Simulation summary

[HSE06 hybrid DFT] β-SiC, O_C-V_C pair, 3C polytype, charge +1, spin 1/2, about Cs symmetry, nucleus: Si with 3 C at 1.87 to 1.91 Å and 1 Si at 2.63 Å, with the most spin, mean of 2 alike: spin density integrated over the atom's Voronoi cell = 0.226 electrons, net s-electron spin within the atom's projector augmented-wave sphere = 0.025 electrons, p-orbital spin population in the atom's PAW sphere = 0.086 electrons, d-orbital spin population in the atom's PAW sphere = 0.007 electrons
[r2SCAN on HSE06 geometries] diamond cubic Si (Fd-3m), interstitial N next to interstitial O, charge 0, spin 1/2, about Cs symmetry, nucleus: Si with 4 Si at 2.36 to 2.43 Å, 5.63 Å from the atom with the most spin (remark: this charge is never the stable one): spin density integrated over the atom's Voronoi cell = 0.056 electrons
[r2SCAN on HSE06 geometries] monoclinic HfO2, Ta_i defect, charge -2, spin 1/2, about C1 symmetry, nucleus: Ta with 5 O at 2.12 to 2.22 Å and 3 Hf at 2.56 to 2.84 Å, part of the defect and with the most spin (remark: this charge is never the stable one): spin density integrated over the atom's Voronoi cell = 0.487 electrons
[HSE06 hybrid DFT] α-quartz SiO2, B_Si defect, charge 0, spin 1/2, about C1 symmetry, nucleus: Si with 4 O at 1.61 to 1.62 Å, 3.54 Å from the atom with the most spin: spin density integrated over the atom's Voronoi cell = 0.000 electrons